First-principles data

| compound | space group | system | functional | remark | result |
|---|---|---|---|---|---|
| α-alumina | No. 167 | Mg_Al-Mg_Al, charge 0, spin 1, about Ci symmetry, nucleus: O with 4 Al at 1.85 to 2.00 Å, 2.62 Å from the atom with the most spin, mean of 2 alike | DD-PBE0 on HSE06 geometries | - | isotropic ¹⁷O hyperfine coupling a -1.04 MHz; axial ¹⁷O hyperfine coupling b (A∥ = a + 2b) -2.49 MHz; quadrupole coupling eQVzz/h of ¹⁷O 2.21 MHz; net spin on the atom (in its Voronoi cell) 0.024 electrons |
| ferroelectric orthorhombic hafnium oxide | - | Ta_Hf-La_Hf, charge -3, spin 1/2, about C1 symmetry, nucleus: O with 1 Ta at 2.00 Å, 1 Hf at 2.04 Å and 1 La at 2.45 Å, 2.0 Å from the atom with the most spin | r2SCAN on HSE06 geometries | the electron may be partly the host's own; in a test radical the isotropic part was over 25% off the all-electron value | isotropic ¹⁷O hyperfine coupling a -7.08 MHz; axial ¹⁷O hyperfine coupling b (A∥ = a + 2b) -6.40 MHz |